Computed values

We ran RPBE on the fcc Cu(111) / L12 Ni3Si(111) junction (bottom-to-top order, commensurate at 4:1 surface unit cells, ≤1.6% strain, close-packed directions aligned) (remark: the same calculation in r2SCAN missed its lab check; an idealized interface) and found that its W_adh, Ni3Si on Cu is 2.54 J/m2.